Simulation summary

According to ωB97M-V//ωB97X-D3(BJ), gaseous Ir(CH3C(O)CHC(CH2)O)(CO)2 has a ground-state spin degeneracy 2S+1 of 2.
According to ωB97M-V//ωB97X-D3(BJ), gaseous Ge(O)Me⁻ (anion of: methyloxogermanium) has a spin degeneracy of the electronic ground state of 1.
At the ωB97M-V//ωB97X-D3(BJ) level, gaseous Mo(cod) (name: (1,5-cyclooctadiene)molybdenum) shows a spin degeneracy of the electronic ground state of 3.
According to ωB97M-V//ωB97X-D3(BJ), gaseous NbI2 (name: niobium diiodide) has a spin degeneracy of the electronic ground state of 4.
At the ωB97M-V//ωB97X-D3(BJ) level, gaseous Te(SiMe3)⁺ (cation of: (trimethylsilyl)tellurium) shows a spin degeneracy of the electronic ground state of 3.
According to ωB97M-V//PBE0-D3(BJ), gaseous Co(hfac)3 (hfac: hexafluoroacetylacetonato) has a ground-spin-state multiplicity of 1.
According to ωB97M-V//ωB97X-D3(BJ), gaseous W(HCOO)Cl4 has a ground-state spin degeneracy 2S+1 of 2.
At the ωB97M-V//ωB97X-D3(BJ) level, gaseous Nb(NMe2)3⁻ (anion of: tris(dimethylamido)niobium) (remark: a ground state's spin is unsure) shows a spin degeneracy of the electronic ground state of 4.
According to ωB97M-V//PBE0-D3(BJ), gaseous [MoH4]2 (remark: spin-contaminated) has a ground-spin-state multiplicity of 1.
At the ωB97M-V//ωB97X-D3(BJ) level, gaseous Ru(NH2)3⁺ (cation of: triamidoruthenium) (remark: a ground state's spin is unsure) shows a spin degeneracy of the electronic ground state of 1.
At the ωB97M-V//ωB97X-D3(BJ) level, gaseous HfCp(OMe) (name: (cyclopentadienyl)(methoxo)hafnium) (remark: spin-contaminated) shows a spin degeneracy of the electronic ground state of 1.
At the ωB97M-V//ωB97X-D3(BJ) level, gaseous P(SiH3)⁻ (anion of: (silyl)phosphorus) shows a spin degeneracy of the electronic ground state of 2.
According to ωB97M-V//ωB97X-D3(BJ), gaseous WF3(OH) (name: trifluoro(hydroxo)tungsten) has a spin degeneracy of the electronic ground state of 1.
According to ωB97M-V//ωB97X-D3(BJ), gaseous BMe2⁻ (anion of: dimethylboron) has a spin degeneracy of the electronic ground state of 1.
According to ωB97M-V//ωB97X-D3(BJ), gaseous Re(OH)2⁻ (anion of: dihydroxorhenium) has a spin degeneracy of the electronic ground state of 5.
According to ωB97M-V//ωB97X-D3(BJ), gaseous ZrHF2⁻ (anion of: difluorohydridozirconium) has a spin degeneracy of the electronic ground state of 1.
At the ωB97M-V//ωB97X-D3(BJ) level, gaseous IrOBr4 (name: tetrabromooxoiridium) shows a spin degeneracy of the electronic ground state of 2.
At the ωB97M-V//PBE0-D3(BJ) level, gaseous Ag(mmp) (mmp: 1-methoxy-2-methyl-2-propoxo) shows a ground-spin-state multiplicity of 1.
At the ωB97M-V//ωB97X-D3(BJ) level, gaseous SnCl2(OMe)⁺ (cation of: dichloro(methoxo)tin) shows a spin degeneracy of the electronic ground state of 1.
According to ωB97M-V//ωB97X-D3(BJ), gaseous CH2SiMe3⁺ (rearranged, cation of: trimethylsilylmethyl radical) has a spin degeneracy of the electronic ground state of 1.
According to ωB97M-V//ωB97X-D3(BJ), gaseous HfCl3(NH3)⁺ (cation of: amminetrichlorohafnium) has a spin degeneracy of the electronic ground state of 1.
According to ωB97M-V//ωB97X-D3(BJ), gaseous MoCpH2 (name: (cyclopentadienyl)dihydridomolybdenum) has a spin degeneracy of the electronic ground state of 4.
At the ωB97M-V//ωB97X-D3(BJ) level, gaseous NiCp⁺ (cation of: (cyclopentadienyl)nickel) shows a spin degeneracy of the electronic ground state of 3.
According to ωB97M-V//ωB97X-D3(BJ), gaseous WO(NH2)⁻ (anion of: amidooxotungsten) (remark: a ground state's spin is unsure) has a spin degeneracy of the electronic ground state of 3.
According to ωB97M-V//ωB97X-D3(BJ), gaseous ZrCl(OEt) (name: chloro(ethoxo)zirconium) (remark: a ground state's spin is unsure) has a spin degeneracy of the electronic ground state of 3.
At the ωB97M-V//ωB97X-D3(BJ) level, gaseous PdF4 (name: palladium tetrafluoride) shows a spin degeneracy of the electronic ground state of 3.
According to ωB97M-V//ωB97X-D3(BJ), gaseous La(iPrCp)2⁺ (rearranged, cation of: bis(isopropylcyclopentadienyl)lanthanum) has a spin degeneracy of the electronic ground state of 1.
According to ωB97M-V//ωB97X-D3(BJ), gaseous Ru(allyl)I(CO)3 (name: (allyl)tricarbonyliodoruthenium) has a spin degeneracy of the electronic ground state of 1.
According to ωB97M-V//ωB97X-D3(BJ), gaseous H2NO⁺ (cation of: aminoxyl radical) has a spin degeneracy of the electronic ground state of 1.
At the ωB97M-V//ωB97X-D3(BJ) level, gaseous Ni(SiH2Cl)(tmeda)Cl (tmeda: tetramethylethylenediamine) shows a ground-state spin degeneracy 2S+1 of 1.
According to ωB97M-V//ωB97X-D3(BJ), gaseous Ir(MeCp)2 (name: bis(methylcyclopentadienyl)iridium) has a spin degeneracy of the electronic ground state of 2.
According to ωB97M-V//ωB97X-D3(BJ), gaseous AgO⁺ (cation of: silver monoxide) has a spin degeneracy of the electronic ground state of 3.